Simulation summary

| formula | system | theory | remark | boron–nitrogen separation (3 closest N atoms neighbouring B or its initial position) [Å] | distance r(B–N) to the 4th nearest N (counting atoms neighbouring B or its site before relaxation) [Å] |
|---|---|---|---|---|---|
| wurtzite indium nitride | B-on-In substitution, charge +1, 1 unpaired electron, B relaxed off the site | DFT-PBEsol | from a small supercell, whose images affect the defect strongly | 1.54 | 3.12 |